First-principles data

Formula  Space group  Functional  Remark  Mean electron effective mass [m_e]
Mg6S5Se  C2/m  SCAN+rVV10  doubtful  0.34
Li4CuNCl2  Immm  LDA  -  0.44
W4MoS6Te4  Cm  rVV10  -  0.83
Tl2TeCl4Br2  I4/m  GLLB-SC  doubtful  1.04